First-principles data

Within DFT (r2SCAN), CsKCoH3 (P-3) (remark: the magnetic order is undecided) is found to have a magnetization M of 0.02 Bohr magnetons per atom.